Calculated properties

Ga15PbSnSb15 (Cm), gap: own, wavelength: 589, thickness: 500 / r2SCAN with independent particles and HSEsol's gap / variation of the optical absorption onset with polarisation: 0.04 eV / absorption coefficient at 589 nm: 34.71 per μm / theoretical maximum solar cell efficiency for a film 500 nm thick: 5.1 % / ε_∞ (IPA): 15.75
K15Sc7Ir8O30 (C2/m), gap: HSE06, wavelength: 589, thickness: 500 / r2SCAN with independent particles and HSE06's gap / variation of the optical absorption onset with polarisation: 0.58 eV / absorption coefficient at 589 nm: 0.00 per μm / theoretical maximum solar cell efficiency for a film 500 nm thick: 0.6 % / ε_∞ (IPA): 4.26 / constringence: 26.7
AgAl27Sn14Te14 (P1), gap: own, wavelength: 1310, thickness: 500 / r2SCAN with independent particles and HSEsol's gap / variation of the optical absorption onset with polarisation: 0.05 eV / absorption coefficient at 1310 nm: 1.90 per μm / theoretical maximum solar cell efficiency for a film 500 nm thick: 23.3 % / ε_∞ (IPA): 11.72
LiPa3O8 (Pm-3m), gap: HSE06, wavelength: 589, thickness: 500 / r2SCAN with independent particles and HSE06's gap / variation of the optical absorption onset with polarisation: 0.00 eV / absorption coefficient at 589 nm: 0.00 per μm / theoretical maximum solar cell efficiency for a film 500 nm thick: 0.0 % / ε_∞ (IPA): 4.91 / constringence: 26.8
NaLiCa2Mn2V4(PO4)6 (P1), gap: HSE06, wavelength: 589, thickness: 500 / r2SCAN+U with independent particles and HSE06's gap / variation of the optical absorption onset with polarisation: 0.38 eV / absorption coefficient at 589 nm: 0.00 per μm / theoretical maximum solar cell efficiency for a film 500 nm thick: 0.9 % / ε_∞ (IPA): 3.00 / constringence: 42.8
Mg7HfSn7GeF48 (R3), gap: HSE06, wavelength: 589, thickness: 500 / r2SCAN with independent particles and HSE06's gap / variation of the optical absorption onset with polarisation: 0.01 eV / absorption coefficient at 589 nm: 0.00 per μm / theoretical maximum solar cell efficiency for a film 500 nm thick: 0.0 % / ε_∞ (IPA): 2.11 / constringence: 55.0